- Zr<sub>2</sub>Zn<sub>3</sub> (P4/mbm), neutral Zn vacancy (9-fold site), 30-atom cell: PBEsol density of states within about 0.4 eV of the Fermi energy 0.607 states/eV per atom
- Mg<sub>7</sub>ZnO<sub>8</sub> (Pmmm): r2SCAN calculated largest E<sub>g</sub> near the Fermi energy 4.698 eV, calculated electronic gap between occupied and empty levels 4.698 eV